{"formula": "HgMgSe2", "sg": "Pmc2_1", "case": "+3.6% biaxial strain in the (001) plane", "xc": "MS2", "total energy per atom referenced to zero strain [meV/atom]": 17.32, "avg. in-plane stress (+ = tension) [GPa]": 2.738}
{"formula": "Ba2BeN2", "sg": "I4/mmm", "case": "-0.75% uniaxial strain along [100]", "xc": "mBEEF", "total energy per atom referenced to zero strain [meV/atom]": 0.405, "longitudinal stress in uniaxial tension (+) or compression (−) [GPa]": -0.621}
{"formula": "Ca3MgO4", "sg": "Cmmm", "case": "+1.6% uniaxial strain along [001], other dimensions held", "xc": "rigid-ion Morse (force field)", "total energy per atom referenced to zero strain [meV/atom]": 1.969, "longitudinal stress in uniaxial tension (+) or compression (−) [GPa]": 3.043}
{"formula": "SnTe", "sg": "R-3m", "case": "+1.5% biaxial strain in the (0001) plane", "xc": "optB88-vdW", "total energy per atom referenced to zero strain [meV/atom]": 2.876, "avg. in-plane stress (+ = tension) [GPa]": 0.842}
{"formula": "BeCdO2", "sg": "I-42d", "case": "-1% uniaxial strain along [100]", "xc": "SCAN+rVV10", "total energy per atom referenced to zero strain [meV/atom]": 0.481, "longitudinal stress in uniaxial tension (+) or compression (−) [GPa]": -1.369}
{"formula": "In4NP3", "sg": "R3m", "case": "+3% biaxial strain in the (0001) plane, other dimensions held", "xc": "GFN1-xTB (tight binding)", "total energy per atom referenced to zero strain [meV/atom]": 19.41, "avg. in-plane stress (+ = tension) [GPa]": 3.969}
{"formula": "NaAcSbH", "sg": "P-6m2", "case": "+1% uniaxial strain along [0001]", "xc": "DFT-PBEsol", "total energy per atom referenced to zero strain [meV/atom]": 0.592, "longitudinal stress in uniaxial tension (+) or compression (−) [GPa]": 0.826}
{"formula": "Sr2RuH6", "sg": "Fm-3m", "case": "+1% biaxial strain in the (001) plane", "xc": "DFT-PBEsol", "total energy per atom referenced to zero strain [meV/atom]": 0.873, "avg. in-plane stress (+ = tension) [GPa]": 1.169}
{"formula": "Ag2CuSbTe4", "sg": "I-42m", "case": "+1% uniaxial strain along [100]", "xc": "PET-OMAD-S (machine-learned potential)", "total energy per atom referenced to zero strain [meV/atom]": 0.163, "longitudinal stress in uniaxial tension (+) or compression (−) [GPa]": 0.189}
{"formula": "L12 Pt3Al", "case": "-2.4% biaxial strain in the (001) plane", "xc": "PET-OMAD-S (machine-learned potential)", "total energy per atom referenced to zero strain [meV/atom]": 17.17, "avg. in-plane stress (+ = tension) [GPa]": -8.482}
{"formula": "BiSb3O8", "sg": "C2", "case": "+3% biaxial strain in the (001) plane", "xc": "MS1", "total energy per atom referenced to zero strain [meV/atom]": 15.17, "avg. in-plane stress (+ = tension) [GPa]": 6.084}
{"formula": "SnSi3", "sg": "P-4m2", "case": "+3% uniaxial strain along [100], other dimensions held", "xc": "DFT (LDA)", "total energy per atom referenced to zero strain [meV/atom]": 9.128, "longitudinal stress in uniaxial tension (+) or compression (−) [GPa]": 4.135}
{"formula": "zinc-blende ZnS", "case": "-1% biaxial strain in the (110) plane", "xc": "PET-MAD-S 1.6 (machine-learned potential)", "total energy per atom referenced to zero strain [meV/atom]": 1.777, "avg. in-plane stress (+ = tension) [GPa]": -1.454}
{"formula": "PdSe2", "sg": "Pbca", "case": "-2% uniaxial strain along [100]", "xc": "optB86b-vdW", "total energy per atom referenced to zero strain [meV/atom]": 1.259, "longitudinal stress in uniaxial tension (+) or compression (−) [GPa]": -1.186}
{"formula": "In4GaAs3Sb2", "sg": "R3m", "case": "+1.5% biaxial strain in the (11-20) plane, other dimensions held", "xc": "DFT-r2SCAN", "total energy per atom referenced to zero strain [meV/atom]": 4.887, "avg. in-plane stress (+ = tension) [GPa]": 1.706}
{"formula": "TiSiO4", "sg": "F-43m", "case": "+3% biaxial strain in the (001) plane, other dimensions held", "xc": "WC", "total energy per atom referenced to zero strain [meV/atom]": 25.73, "avg. in-plane stress (+ = tension) [GPa]": 6.520}
{"formula": "Zn4InGaO7", "sg": "P6_3/mmc", "case": "+3% uniaxial strain along [1-100]", "xc": "PET-OMat-S (machine-learned potential)", "total energy per atom referenced to zero strain [meV/atom]": 4.697, "longitudinal stress in uniaxial tension (+) or compression (−) [GPa]": 4.120}
{"formula": "GaAl3N3P", "sg": "Amm2", "case": "-1% uniaxial strain along [010]", "xc": "DFT-r2SCAN", "total energy per atom referenced to zero strain [meV/atom]": 0.988, "longitudinal stress in uniaxial tension (+) or compression (−) [GPa]": -2.401}
{"formula": "CuGaCl4", "sg": "I-4", "case": "+1% biaxial strain in the (001) plane", "xc": "DFT-r2SCAN", "total energy per atom referenced to zero strain [meV/atom]": 0.135, "avg. in-plane stress (+ = tension) [GPa]": 0.087}
{"formula": "TiTaCr4", "sg": "F-43m", "case": "-2% biaxial strain in the (110) plane", "xc": "MACE-MPA-0 (machine-learned potential)", "total energy per atom referenced to zero strain [meV/atom]": 9.610, "avg. in-plane stress (+ = tension) [GPa]": -5.770}
{"formula": "rhombohedral BaBiO3", "sg": "R-3", "case": "+0.75% biaxial strain in the (11-20) plane", "xc": "DFT-r2SCAN", "remark": "doubtful: the cells may differ in a second way, such as a distortion that only some of them made, so their differences needn't come from the stated change", "total energy per atom referenced to zero strain [meV/atom]": -0.540}
{"formula": "SiGe", "sg": "P-3m1", "case": "-1.5% biaxial strain in the (0001) plane", "xc": "DFT-PBEsol", "total energy per atom referenced to zero strain [meV/atom]": 6.243, "avg. in-plane stress (+ = tension) [GPa]": -3.213}
{"formula": "SrLaAg2Ga2", "sg": "P-3m1", "case": "+1.2% uniaxial strain along [11-20]", "xc": "DFT-r2SCAN", "remark": "doubtful: the k-mesh, or the interpolation on it, may be too coarse", "total energy per atom referenced to zero strain [meV/atom]": 0.508, "longitudinal stress in uniaxial tension (+) or compression (−) [GPa]": 0.281}
{"formula": "CuScS2", "sg": "I-42d", "case": "+1.12% shear strain between [001] and [110]", "xc": "DFT-PBEsol", "total energy per atom referenced to zero strain [meV/atom]": 0.123, "shearing stress [GPa]": 0.167}
{"formula": "TaNO", "sg": "C2/m", "case": "-1.6% biaxial strain in the (001) plane", "xc": "AM05", "total energy per atom referenced to zero strain [meV/atom]": 10.57, "avg. in-plane stress (+ = tension) [GPa]": -7.938}
{"formula": "Sc3In2Al2N7", "sg": "R-3m", "case": "+2% biaxial strain in the (0001) plane", "xc": "DFT-PBEsol", "total energy per atom referenced to zero strain [meV/atom]": 12.68, "avg. in-plane stress (+ = tension) [GPa]": 9.146}
{"formula": "Ba2SrO3", "sg": "Immm", "case": "-1.5% uniaxial strain along [010]", "xc": "DFT-PBEsol", "total energy per atom referenced to zero strain [meV/atom]": 1.715, "longitudinal stress in uniaxial tension (+) or compression (−) [GPa]": -1.938}
{"formula": "Pb2Sn2S3Se", "sg": "R-3m", "case": "-4.5% uniaxial strain along [0001], other dimensions held", "xc": "DFT-r2SCAN", "total energy per atom referenced to zero strain [meV/atom]": 14.19, "longitudinal stress in uniaxial tension (+) or compression (−) [GPa]": -3.899}
{"formula": "AlSb", "sg": "F-43m", "case": "-1% uniaxial strain along [110]", "xc": "DFT-PBEsol", "total energy per atom referenced to zero strain [meV/atom]": 0.727, "longitudinal stress in uniaxial tension (+) or compression (−) [GPa]": -0.794}
{"formula": "InAl3Sb4", "sg": "Pmm2", "case": "+1.6% uniaxial strain along [100]", "xc": "DFT-r2SCAN", "total energy per atom referenced to zero strain [meV/atom]": 1.887, "longitudinal stress in uniaxial tension (+) or compression (−) [GPa]": 1.219}
{"formula": "rock-salt MgO", "case": "+1.5% shear strain between [001] and [110]", "xc": "DFT-r2SCAN", "total energy per atom referenced to zero strain [meV/atom]": 1.022, "shearing stress [GPa]": 2.350}
{"formula": "BaCu2GeS3Se", "sg": "P1", "case": "+2% biaxial strain in the (100) plane", "xc": "r2SCAN+D3(BJ)", "total energy per atom referenced to zero strain [meV/atom]": 4.729, "avg. in-plane stress (+ = tension) [GPa]": 1.645}